At the r2SCAN+rVV10 level, the reaction O-H* + MoO2Cl2 → O-MoO2Cl* + HCl at a full inhibitor layer of HCOOH (bound by HCOOH + OH* → CHO2* + H2O; 4.1 per nm²), less one molecule per cell, on amorphous SiO2 with 4.1 OH per nm² (1.45 nm² cell) (remark: not checked against measurements; one patch of a glass that a learned potential made; the slab has a lower form) shows an energy of the transition state with respect to the separated reactants of 0.18 eV, a ΔE‡ (from the adsorbed state) of 1.22 eV, a ΔE, separated reactants → adsorbed products of -0.24 eV and a reaction energy to the fully separated products, referenced to the separated reactants of 0.21 eV.